- La4Pd2Zn2BC (I4/mmm, tetragonal): rVV10 calculated electronic band gap 0.00 eV